formula & symmetry & method & formation energy [eV per atom] \\
\hline
Mo2 S1 Se1 Te2 & P3m1, #156 & rev-vdW-DF2 & -0.52 \\